Simulation summary

According to MS-B86bl, MoNi2Al (P4/mmm) has a density of states within about 0.2 eV of the Fermi level of 0.793 states/eV per atom and a mean Fermi velocity of 3.881 10⁵ m/s.
At the vdW-DF2 level, Tl2Pd3Se4 (001) (Fmmm) (12.0 Å thick) shows an ionization energy of 4.91 eV.
At the PBEsol level, NpPd2Ge2 (I4/mmm) shows a volume of 17.7 Å³ per atom.
At the PBEsol level, a carbon substitutional on oxygen (C_O) (6-fold site) in T′-phase La2CuO4 (1 out of 20) shows a density of states within about 0.4 eV of the Fermi level of 0.229 states/eV per atom.
At the mBEEF level, In2GaP2Sb (010) (Imm2) (18.8 Å thick) (remark: doubtful: it includes the strain energy of another functional's geometry) shows a surface energy of 0.66 J/m².
According to PBEsol, MgCdTeSe (Cc) has an electron effective mass of 0.13 electron masses.
At the SevenNet-0 (machine-learned potential) level, a cobalt substitutional on palladium (Co_Pd) in VPd3 (Pm-3m) (1 out of 24) shows a substitution energy of 0.39 eV.
According to rVV10, NbWS3Se (P3m1) has a formation energy of -0.92 eV per atom.
At the r²SCAN level, Zr2FeAl3 (R-3m) shows a density of states within about 0.4 eV of the Fermi level of 0.711 states/eV per atom, a spin polarisation near the Fermi level of 6.87 % and a largest spin moment on one atom of 2.637 μB.
At the SG4 level, Ta7Nb7V7C12P2 (P1) (middle impurity pair) shows a density of states within about 0.4 eV of the Fermi level of 0.536 states/eV per atom.
According to MACE-MPA-0 (machine-learned potential), RhCo2Ir6 (Immm) has a volume of 13.7 Å³ per atom.
According to PBEsol, Rb2PdO2 (Immm) has a computed band gap of 1.17 eV.
At the r²SCAN level, a bromine substitutional on oxygen (Br_O) (site 3 of 3) in thortveitite (Sc2Si2O7) (C2/m) (1 out of 21) shows a computed widest gap near the Fermi level of 4.491 eV and a computed gap between filled and empty levels of 0.127 eV.
According to rMS-RPBEl, CaAu2AgAl2 (11-20) (P-3m1) (11.1 Å thick) has a work function of 4.08 eV.
At the HSE06 level, Ag2ClBr (110) (I-42d) (4.2 Å thick) shows an electron affinity of 3.51 eV.
At the r²SCAN level, a neutral iron-on-aluminum antisite (Fe_Al) (14-fold site) in ZrFe4Al8 (C2/m) (periodic cell with 26 atoms) shows a mean outward shift of the defect site's first shell of neighbours of -0.024 Å and a largest shift of a host atom of 0.067 Å.
According to HISS, Mn2Fe2Ni (Cm) has a density of states within about 0.4 eV of the Fermi level of 0.625 states/eV per atom.
According to HSE06, a sheet of InSiTeS2 has a mean distance to the nearest neighbour of 2.313 Å, a height between the outermost atoms of 3.928 Å, a lattice constant a of 6.435 Å, a lattice constant b of 11.39 Å, a mean distance from Te to its nearest neighbour of 2.501 Å and a mean distance from S to its nearest neighbour of 2.131 Å.
At the r²SCAN level, the (110) surface of VCrFe2 (F-43m) (8.0 Å film) (remark: doubtful: it includes the strain energy of another functional's geometry) shows a surface energy of 2.77 J/m².
According to SG4, Mo6SbAs (Pm-3) has a volume of 15.5 Å³ per atom.
According to MACE-MPA-0 (machine-learned potential), a neutral copper-site vacancy (V_Cu) (site 2 of 2) in YCuAl2 (C2/m) (36-atom supercell, referenced to the pure elements) has a formation energy of 0.92 eV.
At the HSE06 level, Pb2SeTe (100) (I41/amd) (15.7 Å thick) shows a mean distance to the nearest neighbour of 3.014 Å, a distance between the film's outermost nuclei of 12.88 Å and a shortest distance between two atoms of 2.922 Å.
At the r²SCAN level, a neutral silver-on-magnesium antisite (Ag_Mg) in MgAg5Zn2 (I4/mcm) (periodic cell with 32 atoms) shows a density of states within about 0.4 eV of the Fermi level of 0.262 states/eV per atom.
According to r2SCAN+rVV10, a manganese substitutional on copper (Mn_Cu) (site 1 of 2) in FrRbCu2Te2 (Cm) (1 out of 12) has a net spin moment of the cell of 4 μB and a largest spin moment on one atom of 3.880 μB.